1. LaScGa2 (P4/mmm): PET-MAD-S 1.6 (machine-learned potential) formation energy from the elements -0.63 eV/atom
2. MgIn2SnAs4 (I-42m): r2SCAN formation energy from the elements -0.41 eV/atom